DFT results

Calculations on a (110)-oriented orthorhombic Ti4N surface (space group Cmmm) with r2SCAN meta-GGA yield a work function of 3.88 eV.

Calculations on the junction between Si0.25Ge0.65625Sn0.09375 and Ge, strained to Si0.25Ge0.65625Sn0.09375 (110) with HSE06+SOC yield an electron barrier from the first layer into the second of -0.0937 eV and a computed second layer's gap of 0.628 eV.

Calculations on tetragonal Cu2ZnGeSe4(001)/cubic MgSe(100) with r²SCAN+rVV10 with HSE06 band edges yield a valence offset (film less substrate) of 0.788 eV and a conduction offset (film less substrate) of -0.953 eV.

With r²SCAN+rVV10 with HSE06 band edges, we obtain for tetragonal AuBr(001)/cubic YN(100) a valence offset (film less substrate) of -1.25 eV and a conduction offset (film less substrate) of 0.185 eV.

Calculations on tetragonal GdVO4(100) covered by orthorhombic Y3TaO7(110) with r²SCAN+rVV10 yield a work of separation of 1.48 J/m², a shortest distance across of 2.30 Å and an interface dipole of -0.724 eV.

With r²SCAN+rVV10, we obtain for tetragonal VNi3(112) covered by cubic Ag(111) a work of separation of 2.95 J/m², a shortest distance across of 2.49 Å and a contact potential of -0.659 eV.

With r²SCAN+rVV10 with HSE06 band edges, we obtain for orthorhombic Sc2Se3(001)/cubic Ge(110) a valence offset (film less substrate) of -1.28 eV and a conduction offset (film less substrate) of -0.706 eV.

With a dielectric-dependent hybrid+SOC, we obtain for the junction between SrGeO3 and SrTiO3, strained to SrTiO3 (001) (remark: this method failed a lab check: barrier for electrons) an electron barrier from the first layer into the second of 1.38 eV.